crystal & system & functional & remark & mean electron affinity χ of the two faces, referenced to the bulk conduction band minimum [eV] \\
\hline
vacuum-separated Hf$_{0.5}$Zr$_{0.5}$O$_2$ (110) slab containing 4 cation planes and constructed from the non-centrosymmetric orthorhombic structure (space group Pca2_1) & [001] polar axis, Hf and Zr on alternating atomic planes, pristine surfaces & r2SCAN+rVV10 & not checked against measurements; the k-mesh can miss a band edge & 1.58 \\
a free-standing (111) film of 2 cation layers cut from monoclinic (P21/c) ZrO2 & with 4 H2O taken up on each face per 49 Å² cell & one-shot HSE06 on r2SCAN+rVV10 orbitals and geometries & not checked against measurements; sensitive to the arrangement of H; the k-mesh can miss a band edge & 1.87 \\
a free-standing (010) film of 6 cation layers cut from monoclinic (P21/c) HfO2 & with 1 × (3 O replaced by 2 N) on each face per 26 Å² cell & r2SCAN+rVV10 & not checked against measurements; the k-mesh can miss a band edge & 3.72 \\